Simulation summary

formula & space group & case & theory & valence band maximum below the vacuum level [eV] \\
\hline
Bi$_2$Se$_3$ (100) & Pnma & film 11.6 angstroms in thickness & LDA & 5.4 \\